Simulation summary

1. Li2CrF4 (#12): r²SCAN average volume per atom 10.8 Å³ per atom
2. Ca2SbI (#156): LDA formation energy -1.45 eV atom⁻¹